First-principles data

formula & symmetry & system & method & red-green coordinate a* minus yellow-blue coordinate b* \\
\hline
orthorhombic intermetallic YZr$_3$Ir$_2$ & Pmc2$_1$ & - & r2SCAN & -2.8 \\
orthorhombic intermetallic Fe$_2$Co$_3$Al & Cmmm & - & r2SCAN & -3.3 \\
C40 vanadium disilicide & - & - & r2SCAN & -5.3 \\
hexagonal intermetallic Hf$_5$Sn$_3$ & P6$_3$/mcm & - & r2SCAN+rVV10 & -6.2 \\
hexagonal intermetallic Pa$_2$ZnAl$_3$ & P6$_3$/mmc & - & r2SCAN & 0.7 \\
orthorhombic PdPrGeSi & Cmcm & - & r2SCAN & -1.8 \\
orthorhombic Zr$_3$Bi$_2$Sb (zirconium bismuth antimonide) & Cmcm & - & r2SCAN+rVV10 & -3.2 \\
trigonal intermetallic Ti$_3$MoGa$_2$ & P-3m1 & - & r2SCAN & 0.5 \\
tetragonal La$_3$BiO$_2$ (lanthanum bismuth oxide) & I4/mmm & - & r2SCAN & 11.3 \\
orthorhombic intermetallic ScTi$_2$Sn & Cmcm & - & r2SCAN & -1.5 \\
tetragonal La$_4$InSb$_2$ (lanthanum indium antimonide) & I-42d & - & r2SCAN+rVV10 & -5.9 \\
tetragonal Fe$_6$RhSi (iron rhodium silicide) & P4/mmm & - & r2SCAN & -4.1 \\
Sc2ZnN & Cmcm & - & r2SCAN & 1.4 \\
tetragonal Sc$_4$GeSe$_3$ & I4/mmm & - & r2SCAN & -1.7 \\
orthorhombic intermetallic Co$_3$Ni$_5$ & Cmmm & - & r2SCAN & 0.7 \\
tetragonal Ag$_2$BiCuSe$_4$ (silver bismuth copper selenide) & I-4 & wavelength: 633, thickness: 10 & PBEsol & -9.0 \\